With DFT (PBEsol), we obtain for orthorhombic ZnZr2O in Cmcm a mean atomic volume of 15.0 Å³ per atom. Calculations on Pd2AgSe4 in Fd-3m with HSE03 yield a N(E) within ~0.4 eV of EF of 0.449 states/eV per atom.